According to LDA, Pt$_{3}$O$_{4}$ (space group Pm$\bar{3}$n) (remark: doubtful: it includes the strain energy of another functional's geometry) has an E$_{f}$ of -0.78 eV/atom. In the lab, Pt3O4 (phase not stated) shows a formation enthalpy of -39 kcal/mol (298 K).
According to MACE-MPA-0 (machine-learned potential), the ScLiSi$_{2}$O$_{6}$ clinopyroxene (001) surface (space group C2/c) (7.5 Å thin film) has an E$_{surf}$ of 1.36 J m-2.
At the GGA-PBEsol level, a neutral In vacancy in ScZr2InN (space group P4/mmm) (30-atom cell, from the pure elements) shows a defect formation enthalpy ΔH$_{f}$ of 3.39 eV.
At the GGA-PBEsol level, the Li$_{2}$O (001) surface (space group Pnma) (14.6 Å thin film) shows a computed smallest valence-to-conduction band gap at the same k-point of 2.763 eV.
According to PBEsol+DMFT, Mn$_{2}$LaBSi$_{2}$ (space group P4/mmm) has a maximum long-time d-shell magnetic moment in the paramagnetic phase of 0.725 μB and a largest instantaneous d-electron local moment of 1.988 μB.
According to r²SCAN, a neutral C monovacancy in Rh$_{6}$Hf$_{2}$C (space group Fm$\bar{3}$m) (calculated in a cell of 36 atoms) has an average DOS within approximately ±0.4 eV of the Fermi level of 0.601 states/eV per atom.
According to OFR2, a La dopant on a Ca site in Ni$_{3}$NbCa$_{2}$As$_{4}$ (space group C222) (1/6 substitution) (remark: doubtful: it includes the strain energy of another functional's geometry) has a substitutional energy of -0.81 eV.
According to r²SCAN, RhCo4 (space group I4/mmm) has an atomic volume of 11.6 Å³ per atom.